Calculated properties

When the second transition state of Sc-O bond rupture in ScCl$_2$(H$_2$O)-OSc(OH)$_2$(H$_2$O), modelling Sc$_2$O$_3$, by H$_2$O$_2$(aq) keeping its O-O bond (3 further explicit waters, etchant at 1 mol/L, a path on which the metal first binds the new group; at this point: H transfer) is calculated with ωB97M-V/SMD//B3LYP-D4, the Sc-O WBO (bond to leaving group) is 0.52, the central Sc atomic charge (IAO) is 1.15 e and the leaving-oxygen IAO charge is -0.81 e.